Computed values

We ran r²SCAN on an O vacancy with added OH near the interface of nitrided SiO2 on the polar faces of 4H-SiC (nitrided a-SiO₂ on 4H-SiC(0001), Si face, interface 1, 0.9 Å into the SiO₂) (remark: one site in one model; this method missed its lab check) and found that its oxygen-hydrogen bond length, charge state +1 is 0.977 Å, its harmonic O–H stretching wavenumber in charge state +1 is 3581 cm-1, its anharmonic oxygen-hydrogen stretching wavenumber, charge +1 is 3389 cm-1, its O-D stretch frequency in the harmonic approximation, charge state +1 is 2607 cm-1 and its anharmonic O-D stretch wavenumber at charge state +1 is 2505 cm-1.
We ran r²SCAN on C on O's site with added H near the interface of amorphous HfO2 on amorphous InGaZn4O7 (3.7 Å into the amorphous InGaZn4O7 from interface 1) (remark: one site in one model; the passivant doesn't stay bonded at the defect; this method missed its lab check) and found that its oxygen-hydrogen bond length, charge state +5 is 1.031 Å, its harmonic O–H stretching wavenumber in charge state +5 is 2482 cm-1, its O-D stretch frequency in the harmonic approximation, charge state +5 is 1807 cm-1 and its anharmonic O-D stretch wavenumber at charge state +5 is 1436 cm-1.
We ran r²SCAN on a Si dangling bond (backed by two N and one O) with added OH near the interface of Si2N2O on Si(001) (3.4 Å into the amorphous Si2N2O from interface 2) (remark: one site in one model; the passivant also bonds to other atoms; this method missed its lab check) and found that its oxygen-hydrogen bond length, charge state 0 is 0.967 Å, its harmonic O–H stretching wavenumber in charge state 0 is 3711 cm-1, its anharmonic oxygen-hydrogen stretching wavenumber, charge 0 is 3522 cm-1, its O-D stretch frequency in the harmonic approximation, charge state 0 is 2701 cm-1 and its anharmonic O-D stretch wavenumber at charge state 0 is 2601 cm-1.
When a V_O–H complex near the o-Hf₀.₅Zr₀.₅O₂(100)/a-SiO₂ interface (within orthorhombic-phase Hf₀.₅Zr₀.₅O₂ at a distance of 0.3 Å from interface 2) is calculated with r²SCAN (remark: one site in one model; the passivant doesn't stay bonded at the defect; its depth differs with its charge; this method missed its lab check), the oxygen-hydrogen bond length, charge state +3 is 0.975 Å, the harmonic O–H stretching wavenumber in charge state +3 is 3641 cm-1, the anharmonic oxygen-hydrogen stretching wavenumber, charge +3 is 3467 cm-1, the O-D stretch frequency in the harmonic approximation, charge state +3 is 2650 cm-1 and the anharmonic O-D stretch wavenumber at charge state +3 is 2558 cm-1.